Computed values

1. monoclinic LuO<sub>7</sub>ScSi<sub>2</sub> (C2): DFT (r2SCAN) conduction-band effective mass 2.17 mₑ
2. tetragonal Ag<sub>2</sub>Sc (I4/mmm): DFT (r2SCAN) (remark: doubtful: it includes the strain energy of another functional's geometry) ΔE<sub>f</sub> -0.31 eV per atom
3. hexagonal AlCo<sub>6</sub>Ge<sub>3</sub>Si<sub>3</sub> (P-6m2), at 3 GPa: DFT (PBE) (remark: doubtful: the average over energy may be far from the value at the Fermi level itself, and can even change the other way) average DOS within approximately ±0.4 eV of the Fermi level 0.532 states/eV per atom
4. monoclinic Ge<sub>2</sub>SSe<sub>3</sub>Sn<sub>2</sub> (Pm), -1% biaxial strain in the (001) plane: r2SCAN+rVV10 longest Se–X distance (X = first-shell neighbor) 2.759 Å, strain component in the direction normal to (001) 0.527 %
5. GeSiC2 (R3m): PET-OMAD-S (machine-learned potential) min. optical phonon freq. at Γ (imag. as negative) 189.2 cm^-1
6. tetragonal HfO<sub>6</sub>Pb<sub>2</sub>Ti (P4/mmm), at 10 GPa: MACE-MPA-0 (machine-learned potential) V/N 12.8 Å^3/atom
7. tetragonal Ruddlesden-Popper Hf<sub>2</sub>O<sub>7</sub>Sr<sub>3</sub>, at 3 GPa: DFT (r2SCAN) hole effective mass (harmonic mean over directions) 1.379 mₑ
8. trigonal Ge<sub>2</sub>Sc<sub>2</sub>Te<sub>5</sub> (P-3m1), +0.5% uniaxial strain along [11-20]: rev-vdW-DF2 cell parameter a 4.171 Å, c-axis length 17.03 Å, ρ 5.632 g cm⁻³, nearest-neighbor distance averaged over all atoms 2.916 Å, shortest Te–neighbor distance in the first coordination shell 2.843 Å, longest Te–X distance (X = first-shell neighbor) 3.069 Å
9. Fe3PtNi (P4mm): DFT (PBEsol) (remark: doubtful) net spin moment 1.81 μB/atom
10. monoclinic B<sub>2</sub>GaN<sub>2</sub>P (Cm), at 5 GPa: HSE06@PBE calculated energy band gap 1.94 eV
11. trigonal C<sub>2</sub>NTa<sub>3</sub>W<sub>3</sub> (P3): DFT (r2SCAN) calculated energy band gap 0.00 eV
12. Li8HfO6 (R-3), +1.6% biaxial strain in the (0001) plane, other dimensions held: MACE-MPA-0 (machine-learned potential) E<sub>strained</sub> − E<sub>unstrained</sub> 3.459 meV atom⁻¹, average of the two in-plane principal stresses (tension taken as positive) 3.676 GPa
13. YAlGa2N4 (I-4), +1.6% uniaxial strain along [001]: DFT (PBEsol) hole effective mass (harmonic mean over directions) 1.793 mₑ, E<sub>strained</sub> − E<sub>unstrained</sub> 0.747 meV atom⁻¹, σ (uniaxial, tension positive) 1.277 GPa
14. cubic AlHfPd (F-43m), on the lattice of HfAuAl: PET-OMat-S (machine-learned potential) v<sub>L</sub> (polycrystal) 3.859 km s⁻¹, polycrystalline shear wave velocity 1.270 km s⁻¹, Debye temperature from elastic wave velocities 156.9 K
15. orthorhombic GeO<sub>6</sub>Si<sub>2</sub> (C222), +1% biaxial strain in the (001) plane, other dimensions held: DFT (PBE) E<sub>strained</sub> − E<sub>unstrained</sub> 2.070 meV atom⁻¹, average of the two in-plane principal stresses (tension taken as positive) 2.223 GPa
16. orthorhombic silver tetrathiophosphate (Pmn2<sub>1</sub>), +1.2% biaxial strain in the (001) plane: DFT (PBEsol) conduction-band effective mass 0.20 mₑ
17. ordered Sb<sub>2</sub>S<sub>1.5</sub>Te<sub>1.5</sub>, 2D sheet: HSEsol calculated minimum direct band gap 1.382 eV
18. tetragonal C<sub>5</sub>Nb<sub>2</sub>V<sub>3</sub> (I4/mmm): WC average DOS within approximately ±0.2 eV of the Fermi level 0.537 states/eV per atom
19. Zr3HfTi4Si8 (Pmm2): DFT (PBEsol) (remark: doubtful: it includes the strain energy of another functional's geometry) ΔE<sub>f</sub> -0.58 eV per atom
20. hexagonal ordered W<sub>0.75</sub>Mo<sub>0.25</sub>S<sub>2</sub> (P-6m2), -1.5% biaxial strain in the (0001) plane: PET-MAD-S 1.6+D3(BJ) (machine-learned potential) E<sub>strained</sub> − E<sub>unstrained</sub> 8.239 meV atom⁻¹, average of the two in-plane principal stresses (tension taken as positive) -4.947 GPa
21. orthorhombic Co<sub>7</sub>Fe (Fmmm): MACE-MPA-0 (machine-learned potential) (remark: without LO-TO splitting) highest Γ-point phonon frequency 221 cm^-1
22. tetragonal ordered In<sub>0.5</sub>Ga<sub>0.5</sub>S (P4/mmm): DFT (PBEsol) (remark: doubtful) Fermi-surface average of v<sub>F</sub> 8.311 10⁵ m/s
23. Sc2ZnSn (P4/mmm), on the lattice of Sc2ZnPb: SevenNet-l3i5 (machine-learned potential) (remark: without LO-TO splitting) highest Γ-point phonon frequency 135 cm^-1
24. Bi<sub>2</sub>Te<sub>4</sub>Zn, 2D sheet, +2.4% biaxial strain in its plane: DFT (PBE) nearest-neighbor distance averaged over all atoms 3.030 Å, distance between the outermost atomic planes 10.55 Å, shortest Bi–neighbor distance in the first coordination shell 3.075 Å, longest Bi–X distance (X = first-shell neighbor) 3.317 Å